DFT-PBEsol predicts that a neutral Cu vacancy defect (VCu) (5-fold site) in LaCu3Ga4 (space group P4/mmm) (32-atom supercell, elemental reference states) has a formation enthalpy of 0.89 eV.
WC gives a Pb substitutional on In (PbIn) in Ag3In (space group C2/m) (site fraction 1/8) a density of states within about 0.4 eV of the Fermi energy of 0.311 states/eV per atom.
DFT (r2SCAN) gives Sc2Sn5Ge (space group Amm2) a density of states within about 0.4 eV of the Fermi energy of 0.397 states/eV per atom.
DFT (r2SCAN) predicts that K2HfH2F4 (space group Amm2) has a conduction-band effective mass of 0.96 m_0.
WC predicts that SnGeSi6 (space group P-42m) (remark: doubtful: it includes the strain energy of another functional's geometry) has an E_f of 0.07 eV atom⁻¹.
DFT (r2SCAN) predicts that a neutral In vacancy defect (VIn) in TiPt6In (space group P4/mmm) (supercell of 32 atoms) has a density of states within about 0.4 eV of the Fermi energy of 0.592 states/eV per atom.
DFT-PBEsol gives BaCu2P2 (space group P4/nmm) a C33 of 128.8 GPa, a C44 of 76.78 GPa, a Hill-averaged Poisson ratio of 0.258, a polycrystalline longitudinal elastic wave velocity vl of 5.033 km s⁻¹, a transverse acoustic velocity vT in polycrystalline form of 2.877 km s⁻¹ and an elastic Debye temperature θD of 367.0 K.
DFT (r2SCAN) gives a neutral Sb vacancy defect (VSb) in ScAg2Sb (space group P4/mmm) (supercell of 32 atoms) an average outward displacement of the defect's nearest neighbors of -0.084 Å and a maximum displacement of a host atom from its unrelaxed position of 0.116 Å.
hybrid DFT (HSE06) predicts that a Sc substitutional on Zr (ScZr) in Hf2ZrRhAu2Al3 (space group Amm2) (site fraction 1/4) (remark: doubtful: it includes the strain energy of another functional's geometry) has a ΔE_sub of -0.09 eV.
r²SCAN+D3(BJ)-ATM+SOC predicts that FrNa2Bi (space group Pmmn) has an atomic volume of 41.0 A^3/atom.
PET-MAD-S 1.6 (machine-learned potential) predicts that Bi3AsS3 (space group P21/m) has an E_f of -0.28 eV atom⁻¹.
r²SCAN0+SOC gives LuIn8As9 (space group R3m) (two widely spaced dopants) a calculated largest spacing between adjacent energy levels near the Fermi level of 1.516 eV and a calculated E_LUMO − E_HOMO of 1.516 eV.
OFR2 predicts that Sc3GeS2 (space group P-3m1) has an E_f of -1.65 eV atom⁻¹.
DFT (r2SCAN) predicts that a slab model of the (110) surface of VFeGa (about 10 Å thick, with aluminum in place of the outermost gallium) (remark: doubtful) has a total magnetic moment per atom of 0.18 μB/atom.
DFT-PBEsol gives a W substitutional on Cr (W(Cr)) in VMo2CrO6 (space group R3) (site fraction 1/4) a ΔE_sub of 0.44 eV.
MACE-MPA-0 (machine-learned potential) gives a neutral Hf vacancy defect (VHf) (14-fold site) in Hf3Mo2Pd (space group Cmmm) (24-atom supercell, elemental reference states) a formation enthalpy of 3.95 eV.
DFT (r2SCAN) gives HfCuZn4 (space group Cmmm) an atomic volume of 14.8 A^3/atom.
DFT (r2SCAN) gives an Al substitutional on Mg (AlMg) (site 3 of 3) in Mg5In (space group C2/m) (site fraction 1/45) a density of states within about 0.4 eV of the Fermi energy of 0.365 states/eV per atom.
DFT (r2SCAN) gives the (11-20) Si4C3Sn surface (space group R3m) (d_slab = 5.0 Å) a work function of 4.96 eV.
hybrid DFT (HSE06) gives the (10-10) Cs2InBiI6 surface (space group R-3) (d_slab = 5.1 Å) a calculated bandgap energy of 1.66 eV.
DFT (r2SCAN) predicts that a neutral C vacancy in Y4C2Te (space group P21/m) (28-atom cell) has a density of states within about 0.4 eV of the Fermi energy of 0.551 states/eV per atom.
PET-OMAD-S (machine-learned potential) gives the (001) perovskite YGaO3 surface (d_slab = 10.5 Å) an E_surf of 1.42 J m⁻².
DFT (r2SCAN) gives a neutral Y-on-Ru antisite (YRu) (site 1 of 2) in Y3RuO6 (space group R-3) (supercell of 40 atoms) a calculated largest spacing between adjacent energy levels near the Fermi level of 1.474 eV and a calculated E_LUMO − E_HOMO of 0.000 eV.
hybrid DFT (HSE06) gives a Se substitutional on S (SeS) in BaSrS2O8 (space group P-3m1) (site fraction 1/6) a calculated largest spacing between adjacent energy levels near the Fermi level of 6.641 eV and a calculated E_LUMO − E_HOMO of 6.641 eV.